First-principles data

With B3LYP-D4/C-PCM with no outer waters, we obtain for the aqueous species In(HO₂)(OH)(H₂O)₄⁺ (octahedral, singlet, ligand bound by 1 O, protonated at O; ligand, in any protonation state: peroxide) a largest harmonic vibrational wave number ν̃ of 3812 cm⁻¹. With DFT (r2SCAN), we obtain for an O atom (of a hydroxyl; neighbours Ga at 1.92 Å (which has 4 O), Zn at 2.17 Å (4 O), In at 2.19 Å (6 O); H at 0.989 Å; 0.99 Å from the defect) at interstitial H (charge +1; as a hydroxyl; nearest metals Ga at 2.4 Å, Zn at 2.6 Å, Ga at 2.6 Å, In at 2.7 Å and In at 2.7 Å) in amorphous InGaZnO₄ cooled from the melt at 270 K/ps (remark: such values missed their lab check; a learned potential made the glass) a ¹⁷O QCC (C_Q) of -4.36 MHz and an EFG tensor asymmetry of 0.59. Calculations on the reaction O-[C4H12NSi]* + MoOF4 → O-MoOF3* + [C4H12NSi]F at a full inhibitor layer of bis(dimethylamino)dimethylsilane (bound by SiMe2(NMe2)2 + H* → SiC4H12N* + C2H7N; 2.1 per nm²), less one molecule per cell, on a-SiO₂ with a surface OH coverage of 4.1 per nm² (1.45 nm² supercell) with r2SCAN+rVV10 (remark: not checked against measurements; an unconfirmed saddle; one patch of a glass that a learned potential made; the reference layer relaxed to a lower form; the slab has a lower form) yield an energy of the transition state with respect to the separated reactants of 0.43 eV. Calculations on the V_O defect in alpha-Al₂O₃ (M_tot = 1 μ_B at q = -1, M_tot = 0 μ_B at q = -2) with DD-r2SCAN (remark: one charge is never the lowest (negative U); a lower electronic state was found; such values missed their lab check) yield a Franck–Condon energy E_FC in final charge state -1, from the ground-state geometry of initial charge state -2 of 1.60 eV, a Huang–Rhys factor on the q = -1 potential energy surface, starting from the q = -2 structure of 30, a ħΩ (charge -1, -1/-2 configuration coordinate) of 46 meV, a Franck–Condon energy E_FC in final charge state -2, from the ground-state geometry of initial charge state -1 of 1.53 eV, a Huang–Rhys factor on the q = -2 potential energy surface, starting from the q = -1 structure of 28 and a ħΩ (charge -2, -1/-2 configuration coordinate) of 46 meV. Calculations on the gas-phase dissociative ionization e⁻ + SiF3(OMe) → SiF3 + OCH3⁺ (rearranged) + 2 e⁻ with r2SCAN-D4//ωB97X-D3(BJ) (remark: not checked against measurements) yield a thermodynamic threshold (T = 0 K) of 12.48 eV. Calculations on the gas-phase dissociative ionization e⁻ + MoO2I → MoO2 + I⁺ + 2 e⁻ with B2GP-PLYP-D3(BJ)//ωB97X-D3(BJ) (remark: not checked against measurements; includes a large, rough spin-orbit shift) yield a thermodynamic threshold (T = 0 K) of 13.66 eV. Calculations on CH₂CH* on Si-terminated TiSi(210) (cell axes b < c < a) with rev-vdW-DF2 yield a smallest bond length between C of the adsorbate and Si of the surface of 1.89 Å, a smallest bond length between C of the adsorbate and Ti of the surface of 2.28 Å, a smallest bond length between H of the adsorbate and Ti of the surface of 2.04 Å, a longest C-H bond length in the adsorbate of 1.14 Å and an intra-adsorbate C–C bond length of 1.42 Å. Calculations on the removal of OH from gaseous HfO(OH) to leave HfO with CCSD(T)//ωB97X-D3(BJ) (remark: not checked against measurements) yield a BDE(0 K) of 4.59 eV. Calculations on the model's only O atom bonded to two Zn, one Hf and one In in the amorphous InGaZnO4 in a stack of a-HfO₂/a-InGaZnO₄ stack with PBEsol on HSE06 geometries (remark: atoms' shifts narrowly missed their lab check; one small model of the interface) yield an O 1s binding energy shift in the initial-state approximation, relative to the average binding energy in the interior of the amorphous InGaZnO₄ of -0.29 eV. With r2SCAN + harmonic transition-state theory, we obtain for B migration by the interstitial mechanism in TiC [Fm-3m] (remark: not checked against measurements; most of the impurity would be trapped at vacancies, so a measured diffusivity would be lower) a log10 of the diffusion coefficient in m²/s at 100 °C of -23.9, a log10 of the diffusion coefficient in m²/s at 400 °C of -16.1, a log10 of the diffusion coefficient in m²/s at 800 °C of -12.4, an activation energy for diffusion from the Arrhenius slope at 400 °C of 1.30 eV and a log10 of the diffusion pre-exponential factor D_0 (m²/s) at 400 °C of -6.3. With PBEsol on r2SCAN+rVV10 geometries, we obtain for a free-standing (-111) film of 6 cation layers cut from monoclinic (P21/c) HfO2 (bare, doped with 1 Ba for Hf and 1 O vacancy per 44 Å² cell, dopants in the outermost cation layer) (remark: the same calculation in r2SCAN+rVV10 missed its lab check) a segregation energy from the film's middle (negative if favorable) of -3.071 eV per Ba. Calculations on the Hg_Ge defect in diamond-cubic Ge (M_tot = 1 μ_B at q = -1, M_tot = 0 μ_B at q = -2) with HISS (remark: this method missed its lab check) yield a (2−/−) thermodynamic transition level above the valence band edge of 0.40 eV and a (2−/−) thermodynamic transition level below the conduction band edge of 0.66 eV. As measured, Ge (Fd-3m) has a defect level above the valence band of 0.087 eV (for Hg, double acceptor, first level). Calculations on an isolated pair of neutral H and Hg atoms (lowest electronic state found, head-on collision, by centre-of-mass energy) with scalar-relativistic CCSD(T) (remark: not checked against measurements) yield a closest-approach distance at 1 eV of 1.332 Å, a closest-approach distance at 3 eV of 1.193 Å, a closest-approach distance at 10 eV of 0.989 Å, a closest-approach distance at 30 eV of 0.778 Å, a closest-approach distance at 100 eV of 0.556 Å and a closest-approach distance at 300 eV of 0.3811 Å. With rev-vdW-DF2, we obtain for an ordered monolayer of the alcohol C12H26O (R-OH → RO* + H*, R = dodecyl, H* on a surface anion) on TiO₂(101) (anatase, clean surface) (grafting density 5.17 molecules/nm², 2 per simulation cell) (remark: this kind of calculation missed its lab check; such tilts were far too large; protons moved, so the layer isn't quite the equation's product) an average chain tilt angle with respect to the surface normal of 27 degrees. With scalar-relativistic LDA, we obtain for a neutral Cl atom interacting with a neutral Cs atom in vacuum (zero of energy at infinitely separated atoms, lowest electronic state obtained) (remark: not checked against measurements) an interatomic potential energy U(r) at r = 0.25 Å of 9607.4 eV, an interatomic potential energy U(r) at r = 0.3 Å of 6344.8 eV, an interatomic potential energy U(r) at r = 0.35 Å of 4272.5 eV, an interatomic potential energy U(r) at r = 0.4 Å of 2996.4 eV, an interatomic potential energy U(r) at r = 0.45 Å of 2180.3 eV and an interatomic potential energy U(r) at r = 0.5 Å of 1636.8 eV. With DFT (r2SCAN), we obtain for an O atom (neighbours Ga at 1.81 Å (which has 4 O), Zn at 1.90 Å (3 O), In at 2.04 Å (5 O); 3.02 Å from the defect) at an O vacancy (charge +1; the missing O was bonded to 1 Ga and 3 Zn; nearest metals Zn at 1.8 Å, Zn at 1.8 Å, Zn at 2.1 Å, Ga at 2.7 Å and In at 3.5 Å) in amorphous indium gallium zinc oxide with an atomic ratio of In:Ga:Zn = 1:2:1 (remark: a learned potential made the glass; it may ionize in a larger cell; this form is never the stable one in HSE06) a s-orbital spin population in the atom's PAW sphere of 0.007 electrons and a spin-up minus spin-down p occupancy of the atom's PAW sphere of 0.028 electrons.